Calculated properties

A Bi_Au^× center in maldonite (Au2Bi) (Bi-rich case, periodic cell with 24 atoms) was studied in optB88-vdW (remark: doubtful: it includes the strain energy of another functional's geometry), where its formation enthalpy equals 2.0 eV.
A neutral C interstitial in Zn3CS [R32] (30-atom cell, from the pure elements) was studied in GGA-PBE, where its formation enthalpy equals 1.6 eV.
A V_La^× center in hexagonal lanthanum(III) oxide (La-rich case, periodic cell with 30 atoms) was studied in GGA-PBEsol, where its formation enthalpy equals 12.7 eV.
Within GGA-PBEsol, a neutral Si vacancy in SnSi2O6 [C2/c] (36-atom cell, from the pure elements) (remark: doubtful) is found to have a formation enthalpy of 15.8 eV.